DFT results

- Co2TeSe3 in C2/m: r2SCAN+rVV10 mean Bader basin volume (Co) 10.6 Å³, mean Bader basin volume (Te) 25.5 Å³, mean Bader basin volume (Se) 22.4 Å³